Simulation summary

When Al₆FeHfOs₂Ti₂ [Imm2, no. 44] is calculated with HSE06 (remark: doubtful: it includes the strain energy of another functional's geometry), the E_mix (ref. HfTi₂Os₃Al₆ and HfTi₂Fe₃Al₆, both Imm2) is -11.62 meV per atom.